Computed values

Compound & Symmetry & Case & Method & Remark & Surface energy per unit area [J m-2] \\
\hline
(100)-oriented BaPdP surface & #109 & slab thickness = 4.4 Å & TM & doubtful: it includes the strain energy of another functional's geometry & 0.86 \\
(11$\bar{2}$0)-oriented SrPtSb surface & #187 & slab thickness = 11.3 Å & PET-MAD-S 1.6 (machine-learned potential) & - & 0.92 \\
(100)-oriented CoNi$_4$ surface & #87 & slab thickness = 8.2 Å & DFT-HSE06 & doubtful: it includes the strain energy of another functional's geometry & 2.04 \\
Zr4NiGe & I422 & (100) surface, 9.7 Å film & DFT-HSE06 & doubtful: it includes the strain energy of another functional's geometry & 2.10 \\
TaNbC2 & R3m & (11-20) surface, 6.2 Å film & DFT-r2SCAN & - & 3.38 \\
YbCu2Si2 & I4/mmm & (100) surface, 3.9 Å film & DFT-HSE06 & doubtful: it includes the strain energy of another functional's geometry & 1.37 \\
(010)-oriented Y$_6$C$_2$NTe$_3$ surface & #12 & slab thickness = 11.3 Å & DFT (LDA) & doubtful: it includes the strain energy of another functional's geometry & 1.43 \\
La6GeTe5 & C2/m & (010) surface, 20.2 Å film & DFT-HSE06 & doubtful: it includes the strain energy of another functional's geometry & 0.64 \\
(100)-oriented NiHfAs$_2$ surface & #129 & slab thickness = 3.8 Å & PET-OMat-S (machine-learned potential) & - & 0.87 \\
NiAgCu3 & R3m & (11-20) surface, 3.9 Å film & r2SCAN+rVV10 & doubtful: it includes the strain energy of another functional's geometry & 1.84 \\
V5Au & Cmmm & (100) surface, 8.7 Å film & DFT-HSE06 & doubtful: it includes the strain energy of another functional's geometry & 2.57 \\
SnAs & I4mm & (100) surface, 7.9 Å film & DFT-r2SCAN & - & 0.56 \\
(110)-oriented TaW$_2$Mo surface & #99 & slab thickness = 4.5 Å & SG4 & doubtful: it includes the strain energy of another functional's geometry & 3.38 \\
(11$\bar{2}$0)-oriented Ti$_3$AgTe$_6$ surface & #148 & slab thickness = 9.8 Å & HSE12s & doubtful: it includes the strain energy of another functional's geometry & 0.34 \\
(010)-oriented Ga$_4$N$_3$As surface & #8 & slab thickness = 8.4 Å & DFT-HSE06 & doubtful: it includes the strain energy of another functional's geometry & 0.50 \\
(100)-oriented GaAl$_2$AsSb$_2$ surface & #119 & slab thickness = 6.4 Å & DFT-PBEsol & - & 0.68 \\